[LDA] SbAs3 (R3m): mean atomic volume = 22.5 Å3/atom
[SevenNet-l3i5 (machine-learned potential)] Re2Mo2S3Se2Te3 (Cm) (remark: doubtful: it includes the strain energy of another functional's geometry): heat of formation = -0.34 eV/atom
[r2SCAN+D3(BJ)] CdS (cadmium sulphide) (P6_3/mmc), (11-20) surface, 15.3 Å film: conduction band minimum below the vacuum level = 4.79 eV; vs experimental value: CdS (P63mc): electron affinity 4.5 eV (approximate value)
[PET-OMat-S (machine-learned potential)] CoNiCu (P3m1), neutral copper antisite on the cobalt site (Cu_Co), 27-atom cell, from the pure elements: defect formation energy = 0.06 eV